{"formula": "Cs2PtH4", "sg": "P4_2/mnm, No. 136", "case": "(100) surface plane, film thickness 15.2 Å", "xc": "vdW-DF3-opt1", "calculated band gap [eV]": 2.83}
{"formula": "ZrTe5", "sg": "Cmcm, No. 63", "case": "Bi on the Zr site, substituted fraction x = 1/6", "xc": "BEEF-vdW", "remark": "doubtful", "substitution energy [eV]": 3.32}
{"formula": "Lu5Sn3O", "sg": "Fmmm", "case": "neutral O vacancy, 36-atom cell", "xc": "PBEsol", "density of states within about 0.4 eV of the Fermi level [states/eV per atom]": 0.626}
{"formula": "CdZn5SSe5", "sg": "Cm, No. 8", "case": "neutral S-on-Se antisite defect (site 5 of 5), supercell size: 36 atoms, reference: pure elements", "xc": "r2SCAN", "formation energy [eV]": -0.19}
{"formula": "RuNbO4", "sg": "P-42_1m, No. 113", "xc": "r2SCAN", "lattice constant a [Å]": 4.789, "lattice constant c [Å]": 5.791, "density [g/cm³]": 6.450, "mean distance to the nearest neighbour [Å]": 1.971, "shortest distance between two atoms [Å]": 1.939}
{"formula": "PrNiON", "sg": "Pmmm", "xc": "HSE06", "calculated band gap [eV]": 0.00}
{"formula": "MgIn2P2", "sg": "P6_3/mmc, No. 194", "xc": "HSE06", "density of states within about 0.4 eV of the Fermi level [states/eV per atom]": 0.028}
{"formula": "Ti3Si5Ge", "sg": "C2, No. 5", "xc": "PET-MAD-S 1.6 (machine-learned potential)", "volume [Å³ per atom]": 14.2}
{"formula": "Y3Fe2Ge7", "sg": "P2/m, No. 10", "case": "neutral vacant Fe site, calculated in a cell of 24 atoms", "xc": "r2SCAN", "density of states within about 0.4 eV of the Fermi level [states/eV per atom]": 0.544}
{"formula": "BeGeSb2", "sg": "I-42d, No. 122", "case": "(110) surface plane, film thickness 10.3 Å", "xc": "HSE06", "remark": "doubtful: it includes the strain energy of another functional's geometry", "surface energy [J/m²]": 0.77}
{"formula": "HfTiGa4Al6", "sg": "I-42m, No. 121", "xc": "PET-OMAD-S (machine-learned potential)", "formation energy [eV per atom]": -0.25}
{"formula": "InRhF6", "sg": "R-3, No. 148", "case": "Co on the Rh site, substituted fraction x = 1/4", "xc": "LDA+U", "calculated widest gap near the Fermi level [eV]": 1.325, "calculated gap between filled and empty levels [eV]": 0.000}